Q: What does r2SCAN+U give for Ca2AlTiO5 [Cc]?
A: The ⟨q_Bader⟩(Ca) is 1.58 e, the ⟨q_Bader⟩(Al) is 2.55 e, the ⟨q_Bader⟩(Ti) is 2.02 e and the ⟨q_Bader⟩(O) is -1.55 e.

Task: estimate the r2SCAN result for CuIr5La8 [I-4].
Answer: ⟨q_Bader⟩(La) 1.32 e, ⟨q_Bader⟩(Ir) -1.88 e and ⟨q_Bader⟩(Cu) -1.15 e

Task: estimate the r2SCAN result for IrPtSr2N2 [Pmmm].
Answer: ⟨q_Bader⟩(Sr) 1.47 e, ⟨q_Bader⟩(Pt) -0.15 e, ⟨q_Bader⟩(Ir) -0.21 e and ⟨q_Bader⟩(N) -1.29 e

Task: estimate the r2SCAN result for Au2Ag8Pt [Immm].
Answer: ⟨q_Bader⟩(Pt) -0.50 e, ⟨q_Bader⟩(Ag) 0.15 e and ⟨q_Bader⟩(Au) -0.35 e

Task: estimate the r2SCAN+rVV10 result for Sr2ZnInN [P21/m].
Answer: ⟨q_Bader⟩(Sr) 1.38 e, ⟨q_Bader⟩(Zn) -0.10 e, ⟨q_Bader⟩(In) -0.85 e and ⟨q_Bader⟩(N) -1.80 e

Q: What does r2SCAN+rVV10 give for SrHfS3 [R-3]?
A: The ⟨q_Bader⟩(Sr) is 1.56 e, the ⟨q_Bader⟩(Hf) is 2.28 e and the ⟨q_Bader⟩(S) is -1.28 e.

Q: What does r2SCAN give for Pd2ZrHf [Amm2]?
A: The ⟨q_Bader⟩(Hf) is 1.64 e, the ⟨q_Bader⟩(Zr) is 1.63 e and the ⟨q_Bader⟩(Pd) is -1.64 e.

Task: estimate the r2SCAN result for Ni2SrSb2 [I4/mmm].
Answer: ⟨q_Bader⟩(Sr) 1.40 e, ⟨q_Bader⟩(Ni) -0.27 e and ⟨q_Bader⟩(Sb) -0.43 e

Task: estimate the r2SCAN+rVV10 result for MgK4Br6 [R-3c].
Answer: ⟨q_Bader⟩(K) 0.85 e, ⟨q_Bader⟩(Mg) 1.71 e and ⟨q_Bader⟩(Br) -0.85 e

Task: estimate the r2SCAN+rVV10 result for Ta2CoSe5 [Cmcm].
Answer: ⟨q_Bader⟩(Co) 0.17 e, ⟨q_Bader⟩(Ta) 1.77 e and ⟨q_Bader⟩(Se) -0.74 e

Q: What does r2SCAN give for Fe2Sb3Se [Pm]?
A: The ⟨q_Bader⟩(Fe) is 0.25 e, the ⟨q_Bader⟩(Sb) is 0.04 e and the ⟨q_Bader⟩(Se) is -0.61 e.

Q: What does r2SCAN give for InZn2Cu [P2_1/m]?
A: The ⟨q_Bader⟩(Cu) is -0.43 e, the ⟨q_Bader⟩(Zn) is 0.05 e and the ⟨q_Bader⟩(In) is 0.33 e.

Q: What does r2SCAN give for Ru6VSc5 [Cmmm]?
A: The ⟨q_Bader⟩(Sc) is 1.48 e, the ⟨q_Bader⟩(V) is 1.06 e and the ⟨q_Bader⟩(Ru) is -1.41 e.

Task: estimate the r2SCAN result for Pd12La2Si7 [P-3].
Answer: ⟨q_Bader⟩(La) 1.58 e, ⟨q_Bader⟩(Pd) -0.54 e and ⟨q_Bader⟩(Si) 0.48 e

Task: estimate the r2SCAN+rVV10 result for C4H12O10Sr [P-1].
Answer: ⟨q_Bader⟩(Sr) 1.71 e, ⟨q_Bader⟩(H) 0.54 e, ⟨q_Bader⟩(C) 1.13 e and ⟨q_Bader⟩(O) -1.27 e

Q: What does r2SCAN+rVV10 give for ilmenite-type SnTiO3?
A: The ⟨q_Bader⟩(Ti) is 2.34 e, the ⟨q_Bader⟩(Sn) is 1.43 e and the ⟨q_Bader⟩(O) is -1.25 e.

Q: What does r2SCAN give for BiTeO4 [C2/c]?
A: The ⟨q_Bader⟩(Bi) is 1.96 e, the ⟨q_Bader⟩(Te) is 2.90 e and the ⟨q_Bader⟩(O) is -1.21 e.

Q: What does r2SCAN give for Sn2Ti3ScN2 [P3m1]?
A: The ⟨q_Bader⟩(Sc) is 1.53 e, the ⟨q_Bader⟩(Ti) is 1.45 e, the ⟨q_Bader⟩(Sn) is -0.97 e and the ⟨q_Bader⟩(N) is -1.97 e.

Task: estimate the r2SCAN result for InAgCu [Ima2].
Answer: ⟨q_Bader⟩(Cu) -0.14 e, ⟨q_Bader⟩(Ag) -0.18 e and ⟨q_Bader⟩(In) 0.33 e

Task: estimate the r2SCAN+rVV10 result for SrSn2Se4 [I222].
Answer: ⟨q_Bader⟩(Sr) 1.54 e, ⟨q_Bader⟩(Sn) 1.06 e and ⟨q_Bader⟩(Se) -0.91 e

Q: What does r2SCAN+rVV10 give for Sr3BrCl5 [C2/m]?
A: The ⟨q_Bader⟩(Sr) is 1.64 e, the ⟨q_Bader⟩(Br) is -0.79 e and the ⟨q_Bader⟩(Cl) is -0.82 e.

Q: What does r2SCAN give for GaMn4Ti [C2/m]?
A: The ⟨q_Bader⟩(Ti) is 1.08 e, the ⟨q_Bader⟩(Mn) is -0.08 e and the ⟨q_Bader⟩(Ga) is -0.74 e.

Task: estimate the r2SCAN result for Pd2IrSc4 [R-3m].
Answer: ⟨q_Bader⟩(Sc) 1.55 e, ⟨q_Bader⟩(Ir) -2.12 e and ⟨q_Bader⟩(Pd) -2.03 e

Q: What does r2SCAN give for Ce8C4O3 [C2/m]?
A: The ⟨q_Bader⟩(Ce) is 1.49 e, the ⟨q_Bader⟩(C) is -1.89 e and the ⟨q_Bader⟩(O) is -1.42 e.